orthorhombic HfO4Zr (Cmmm), As_O, at the 4g position coordinated by 1 Hf and 2 Zr atoms, mean bond length 2.10 Å
functional: r2SCAN with HSE06 band edges
remark: an unsure finite-size correction; the host's gap may be too narrow; this method missed its lab check
transition level ε(+5/+3) measured from the VBM: 2.58 eV
transition level ε(+5/+3) measured down from the CBM: 2.72 eV

orthorhombic AsGa2Rh5 (Pbam), r2SCAN-optimized geometry with lattice parameters c < a < b
functional: r2SCAN + SOC + Boltzmann transport with a constant mean free path
remark: the same calculation in r2SCAN missed its lab check
ordinary low-field Hall coefficient R_H for B ∥ a at 295 K (negative for electrons): 0.565 ×10⁻¹⁰ m³/C
ordinary Hall effect (OHE) coefficient in a weak b-axis magnetic field at 295 K (negative for electrons): 0.604 ×10⁻¹⁰ m³/C
295 K low-field ordinary Hall coefficient (B along c, electrons negative, holes positive): 1.18 ×10⁻¹⁰ m³/C
orientationally averaged weak-field ordinary Hall coefficient at 295 K: 0.784 ×10⁻¹⁰ m³/C

the reaction cyclo[CH2CH2CH2CH2CHCH]* → cyclo[CH2CH2CH2CHCHCH]* + H* on Al-terminated γ-TiAl(110)
functional: RPBE//rev-vdW-DF2
remark: the reactant is unbound in this method, so this means little
energy barrier for the surface reaction from the adsorbed initial state: 1.46 eV

MoCl5 adsorption complex on hydroxylated m-HfO2(-111) (2.3 terminal OH/nm², 2.3 bridging OH/nm², 2.3 H2O/nm²), undissociated, 0.76 molecules/nm²
functional: RPBE-D3//r2SCAN+rVV10
remark: not checked against measurements; partly dissociated, with a bond stretched by over 18%; a bond of the surface opens
ΔE_ads (negative means binding): -2.66 eV

amorphous indium-zinc oxide (1:1 In:Zn), In atom (bonded to 5 O and 1 H; to 6 O without the defect; 2.02 Å from the defect) at an O vacancy holding two H (charge 0; as two H on metals; the missing O was bonded to 3 In and 1 Zn; nearest metals Zn at 1.9 Å, In at 2.1 Å, In at 2.2 Å, In at 2.7 Å and Zn at 3.2 Å)
functional: DFT (r2SCAN)
remark: such values missed their lab check, which had only other elements; a learned potential made the glass
QCC C_Q for In-115: -140 MHz
EFG asymmetry parameter η: 0.37

SiHF(a) → SiH(a) + F(a) on the Ru(0001) facet
functional: r2SCAN+rVV10//rev-vdW-DF2
remark: not checked against measurements; a bond is so stretched that an adsorbate may be little more than its pieces
ΔE_r (each adsorbed species calculated separately): 1.15 eV

gas-phase reaction Si(CH3)2(N(CH3)2)2 + Si(OCH3)(OSiH3)3 → Si(CH3)2(OCH3)(N(CH3)2) + Si(OSiH3)3(N(CH3)2), second reactant: a molecular model of a methoxy group; surface modeled: silica
functional: r2SCAN-D4//ωB97X-D3(BJ)
remark: not checked against measurements
enthalpy of reaction at 298 K: -5.3 kJ mol⁻¹

Ga-doped wurtzite Al0.67Sc0.33N with Ga on 16.7% of cation sites, (0001) film, -2% biaxial strain, Al24Sc16Ga8N48 SQS cell, homogeneous polarization switching via the h-BN-like structure
functional: DFT (LDA)
remark: not checked against measurements
ferroelectric switching energy barrier: 373.5 meV per formula unit
reaction energy of polarization switching, E_final − E_initial, without dopant rearrangement: 1.4 meV per formula unit

CoSi (P213), free-standing 0.88 nm thick (100) film, 16 atomic layers, both faces Co/Si-terminated and cut 0.87 Å above the next Co/Si layer, 300 K, current along the less conductive in-plane <100> axis
functional: PBEsol on rescaled r2SCAN geometries
remark: not checked against measurements; functionals differ widely on its moments
ballistic conductance per unit width at E − E_F = -0.2 eV: 3.86 G₀/nm
ballistic conductance per unit width at E − E_F = -0.1 eV: 3.95 G₀/nm
ballistic conductance per unit width at E − E_F = +0.1 eV: 4.87 G₀/nm
ballistic conductance per unit width at E − E_F = +0.2 eV: 4.02 G₀/nm

Ar/h-BN (one atom on a free-standing monolayer with a single N vacancy), TS for traversing the defect, its two faces distinct once relaxed, one named upper by convention
functional: r2SCAN+rVV10
height above the sheet's mid-plane: 0.05 Å
in-plane radial distance r from the defect center: 0.04 Å
Bader effective charge of Ar: -0.06 e
d_min(guest Ar–sheet B): 2.05 Å
aperture expansion (mean in-plane nearest-neighbor displacement away from the guest): 0.49 Å
max. atomic displacement (sheet): 1.13 Å

SiH4 adsorption complex on clean Ta(110), coverage 0.81 per nm², reacted: split into SiH (on Ta) and 3 × H (on Ta), 3 Si-H bonds opened
functional: r2SCAN+rVV10
shortest Si-Ta bond length between adsorbate and surface: 2.53 Å
shortest H-Ta bond length between adsorbate and surface: 1.99 Å

W segregated at the Σ5 (210)[001] symmetric tilt grain boundary in bcc Mo, solute on the roomiest Mo site, 0.89 nm² of boundary per solute atom
functional: DFT (r2SCAN)
remark: this method missed its lab check
ΔE_seg (bulk Mo substitutional reference, negative = exothermic segregation): 0.11 eV

gaseous SnClI3, name: chlorotriiodotin
functional: ωB97M-V//ωB97X-D3(BJ)
I 5p contribution to the orbital from which the electron is removed in vertical ionisation: 99 %
root-mean-square orbital radius r_rms of the electron removed by vertical ionization: 2.2 Å

amorphous multicomponent oxide with In, Ga and Zn cations in a mole ratio of 5:1:3, Zn atom (neighbours O at 1.93, 2.02 and 2.06 Å; H at 1.64 Å; nearest metal Zn at 2.74 Å; 1.64 Å from the defect) at an O vacancy holding one H (charge +1; as H on metal; the missing O was bonded to 2 In and 2 Zn; nearest metals Zn at 1.7 Å, In at 2.5 Å, In at 2.7 Å, Zn at 2.8 Å and Ga at 3.1 Å)
functional: r2SCAN ΔSCF
remark: not checked against measurements; a learned potential made the glass; includes a lasting rearrangement of the glass; without the cell's charged background, about 0.2 eV higher per unit of positive charge
ΔBE(Zn 2p) relative to the Zn mean in the defect-free film: 0.38 eV

Hf0.5Zr0.5O2:Si (6.25 cat%) in the monoclinic P21/c phase, Hf15Zr15Si2O64 SQS supercell, one configuration, matched to the polar phase's (111) plane at -2% biaxial strain, own lowest-energy orientation
functional: DFT (PBEsol)
remark: not checked against measurements; the monoclinic phase is strongly distorted
shortest axis of the pseudocubic unit cell: 5.011 Å
intermediate pseudocubic lattice constant: 5.140 Å
longest cell edge in the pseudocubic setting: 5.355 Å

gas-phase dissociation LaCl2(NMe2) → LaCl(NMe2) + Cl
functional: r2SCAN-D4//ωB97X-D3(BJ)
remark: not checked against measurements
dissociation energy at 0 K: 5.32 eV